rev-vdW-DF2 predicts that SrS3 in Aea2 has a net magnetization of 0.00 μ_B/atom.

r²SCAN predicts that Y2BC2 in I4/mmm has a B_0 of 122 GPa.

Boltzmann equation in r2SCAN+rVV10 predicts that MgHgZn2Se4 in I-42m has a relative coherence contribution to the lattice thermal conductivity at 300 K (BTE, r2SCAN) of 4.46 %, a κ_L,max/κ_L,min at 300 K (r2SCAN, BTE) of 1.31, a 300 K lattice thermal conductivity (LTC) in the lowest-κ direction from r2SCAN Boltzmann transport calculations of 1.97 W/m·K, an average relative linewidth ⟨Γ/ω⟩ at 300 K from the r2SCAN phonon Boltzmann equation of 2.30 % and a directionally averaged lattice thermal conductivity κ_L at 300 K from the r2SCAN phonon BTE of 2.38 W/m·K.

HSE06 predicts that Cu2MgSiTe4 in I-42m has a calculated minimum direct energy gap of 1.65 eV.

r2SCAN with independent particles and HSE06's gap predicts that chalcopyrite InGaP2 in I-42d (gap: HSE06, wavelength: 775, thickness: 500) has a polarization anisotropy of the absorption onset of 0.01 eV, an absorption coefficient at 775 nm of 0.00 per μm, a theoretical maximum solar cell efficiency for a film 500 nm thick of 21.3 % and an ion-clamped dielectric constant within the independent-particle approximation (IPA) of 9.07.

r²SCAN predicts that NiIrSi in Pnma has a V/N of 12.1 A^3/atom.

Boltzmann equation in r2SCAN, with Ba's mass set to 45 gives Ba3Cr2S6 in R-3c (temperature: 300, mass of: Ba, mass: 45.0) (remark: without scattering by spins) a r2SCAN lattice thermal conductivity κ_lat in the b direction at 300 K from the Boltzmann transport equation with one element's mass altered of 2.33 W/m·K and a r²SCAN Boltzmann transport lattice thermal conductivity κ_lat along c at 300 K with an artificial mass for one element of 3.21 W/m·K.

r²SCAN gives ScFeC2 in P4/nmm a maximum local magnetic moment of 2.14 μ_B, a volume magnetization μ_0M of 0.00 T, a Fermi-level spin polarization magnitude of 0.00 % and a ferromagnetic stabilization energy relative to the lowest competing magnetic order of -73 meV per magnetic atom.